Computed values

[PBE+U] vanadium dioxide(R), P = 3 GPa (remark: doubtful: it includes the strain energy of another functional's geometry): H − H_anatase = 0.690 meV atom⁻¹